Simulation summary

When a lone Ga adatom on the H-terminated 4H-SiC(0001) surface, one H per top-layer Si is calculated with GGA-PBEsol (remark: the same calculation in r2SCAN+rVV10 missed its lab check on barriers), the minimum activation energy for surface diffusion by hopping is 0.057 eV.
When isolated Pt(ads) on biaxially strained Cu(100) (ε = −1.5%, compressive) is calculated with GGA-PBEsol (remark: not checked against measurements), the minimum activation energy for surface diffusion by hopping is 0.967 eV and the surface exchange barrier is 0.972 eV.
When one Pt atom adsorbed on θ-TaN(0001) with NH occupying every site of the next N layer is calculated with RPBE (remark: the same calculation in r2SCAN+rVV10 missed its lab check on barriers; an idealized termination), the minimum activation energy for surface diffusion by hopping is 0.356 eV.
When one gallium atom adsorbed on a graphene sheet is calculated with GGA-PBEsol (remark: the same calculation in r2SCAN+rVV10 missed its lab check on barriers), the minimum activation energy for surface diffusion by hopping is 0.137 eV.
We ran GGA-PBEsol on a single Ni adatom on monolayer h-BN under 3% of biaxial tension (remark: the same calculation in r2SCAN+rVV10 missed its lab check on barriers) and found that its minimum activation energy for surface diffusion by hopping is 0.301 eV.
We ran GGA-PBEsol on an isolated F adatom on Ag(100) (remark: the same calculation in r2SCAN+rVV10 missed its lab check on barriers) and found that its minimum activation energy for surface diffusion by hopping is 0.129 eV.
When an isolated Mn adatom on Pt(111) is calculated with GGA-PBEsol (remark: the same calculation in r2SCAN+rVV10 missed its lab check on barriers), the minimum activation energy for surface diffusion by hopping is 0.157 eV.
When Zn_1 on clean AlN(10-10) is calculated with rev-vdW-DF2 (remark: the same calculation in r2SCAN+rVV10 missed its lab check on barriers), the minimum activation energy for surface diffusion by hopping is 0.316 eV and the second-lowest directional hopping barrier for surface diffusion is 0.586 eV.
When an isolated Ge adatom on Fe(100) is calculated with r2SCAN+rVV10 (remark: this method missed its lab check on barriers), the minimum activation energy for surface diffusion by hopping is 1.268 eV and the surface exchange barrier is 1.209 eV.
We ran RPBE on a single Ti adatom on Ir(100) (remark: the same calculation in r2SCAN+rVV10 missed its lab check on barriers) and found that its minimum activation energy for surface diffusion by hopping is 0.928 eV and its surface exchange barrier is 1.385 eV.
When a single niobium adatom supported on monolayer HfS2 in the 1T phase is calculated with rev-vdW-DF2 (remark: the same calculation in r2SCAN+rVV10 missed its lab check on barriers), the minimum activation energy for surface diffusion by hopping is 1.298 eV.
When an isolated Bi adatom on W(211) is calculated with RPBE (remark: the same calculation in r2SCAN+rVV10 missed its lab check on barriers), the minimum activation energy for surface diffusion by hopping is 0.286 eV and the second-lowest directional hopping barrier for surface diffusion is 1.112 eV.